First-principles data

BaF7Mg2 (space group Cmmm)
functional: r²SCAN
barium 5p occupation number per atom: 6.0
normalized first moment of the occupied Ba 5p projected density of states about the VBM: -8.55 eV
fluorine 2p occupation number per atom: 5.7
normalized first moment of the occupied F 2p projected density of states about the VBM: -1.50 eV

LiZn(CO3)(OH) (space group Pmn21)
functional: r2SCAN + spin-orbit coupling
spin splitting of the valence band: 0.00 meV
conduction-band spin splitting: 0.00 meV

Ca4IrZn3 (space group Pmm2)
functional: r²SCAN
nearest-neighbour Ir–Zn distance: 2.49 Å
minimum Zn–Zn interatomic distance: 2.54 Å
nearest-neighbour Ca–Ir distance: 2.93 Å
nearest-neighbour Ca–Zn distance: 3.01 Å

Ga3Ge2Mg3Zn (space group P-62m)
functional: r²SCAN
bandwidth of hyperbolic dispersion: 0.00 eV
absorptive part ε_2 of the interband dielectric function averaged from 800 to 2500 nm: 31